First-principles data

1. monoclinic ZrO<sub>2</sub>, Os substitutional on Zr, charge -1, spin 1/2, about C1 symmetry, nucleus: Os with 6 O at 2.01 to 2.21 Å, part of the defect and with the most spin: PBEsol on HSE06 geometries (remark: transition-metal guests' couplings missed their lab check; much of the isotropic part may be the PAW potential's error; the PAW potential made test molecules' isotropic parts too large; the orbital term is left out, and may be large; the isotropic part lacks core polarization) isotropic part of the ¹⁸⁹Os hyperfine tensor -109 MHz
2. sapphire (Al<sub>2</sub>O<sub>3</sub>), Os substitutional on Al, charge -2, spin 1/2, about C1 symmetry, nucleus: Os with 6 O at 2.08 to 2.39 Å, part of the defect and with the most spin: DFT-HSE06 (remark: transition-metal guests' couplings missed their lab check; this charge is never the stable one; much of the isotropic part may be the PAW potential's error; the PAW potential made test molecules' isotropic parts too large; the orbital term is left out, and may be large; the isotropic part lacks core polarization; in a test radical the isotropic part was over 25% off the all-electron value) isotropic part of the ¹⁸⁹Os hyperfine tensor 810 MHz